{"formula": "W₂SeS₂Te", "sg": "Cm, no. 8", "case": "-0.5% uniaxial strain parallel to [001]", "xc": "r²SCAN", "theoretical Eg^dir [eV]": 0.754}